Computed values

Calculations on WVTi (Imma, #74) with r2SCAN yield a L* (CIELAB colour) of 82, a CIE a* of 0.00, a b* of 5 and a CIELAB chroma C* of 5.
Calculations on Ta3CSb (Cmcm) with r2SCAN yield a L* (CIELAB colour) of 76, a CIE a* of 1, a b* of 1 and a CIELAB chroma C* of 2.
Calculations on Pd6TiSb (P4/mmm, #123) with r2SCAN yield a L* (CIELAB colour) of 83, a CIE a* of 2, a b* of -1 and a CIELAB chroma C* of 2.
Calculations on In2NiSc (I4/mmm, #139) with r2SCAN yield a L* (CIELAB colour) of 81, a CIE a* of 1, a b* of 3 and a CIELAB chroma C* of 3.
Calculations on Zn7Mg2La3 (R-3m, #166) with r2SCAN yield a L* (CIELAB colour) of 82, a CIE a* of -2, a b* of 2 and a CIELAB chroma C* of 3.
Calculations on Ni6ScSi6 (P6/mmm, #191) with r2SCAN yield a L* (CIELAB colour) of 75, a CIE a* of 3, a b* of 5 and a CIELAB chroma C* of 6.
Calculations on Mg24Er5 (I-43m, #217) with r2SCAN yield a L* (CIELAB colour) of 88, a CIE a* of 4, a b* of 1 and a CIELAB chroma C* of 4.
With r2SCAN, we obtain for LaAgGa2Al4 (P4/mmm) a L* (CIELAB colour) of 78, a CIE a* of 0.00, a b* of -3 and a CIELAB chroma C* of 3.
With r2SCAN, we obtain for Al3Ga4CuLa2 (P-4m2, #115) a L* (CIELAB colour) of 82, a CIE a* of 0.00, a b* of 2 and a CIELAB chroma C* of 2.
With r2SCAN, we obtain for ScHfW4 (F-43m) a L* (CIELAB colour) of 82, a CIE a* of -3, a b* of -2 and a CIELAB chroma C* of 3.
Calculations on RhMnHf2 (P4/mmm, #123) with r2SCAN yield a L* (CIELAB colour) of 78, a CIE a* of -3, a b* of 0.00 and a CIELAB chroma C* of 3.
With r2SCAN, we obtain for TiCoCu (Cmcm) a L* (CIELAB colour) of 82, a CIE a* of -2, a b* of 2 and a CIELAB chroma C* of 2.
With r2SCAN, we obtain for ZnRuLa2C (P4/mmm, #123) a L* (CIELAB colour) of 80, a CIE a* of -1, a b* of 7 and a CIELAB chroma C* of 7.
Calculations on Ga2NiLa8 (C2/m, #12) with r2SCAN yield a L* (CIELAB colour) of 84, a CIE a* of -1, a b* of 1 and a CIELAB chroma C* of 1.
Calculations on ZrScSr2As4 (P2/m, #10) with r2SCAN+rVV10 yield a L* (CIELAB colour) of 67, a CIE a* of -3, a b* of 11 and a CIELAB chroma C* of 11.
Calculations on Ce7O12 (R-3) with r2SCAN+U yield a L* (CIELAB colour) of 46, a CIE a* of 0.00, a b* of -4 and a CIELAB chroma C* of 4.